With DD-PBE0, we obtain for ordered AlAs₀.₅Sb₀.₅ (P4̄m2, No. 115) a calculated E_g^dir of 1.143 eV.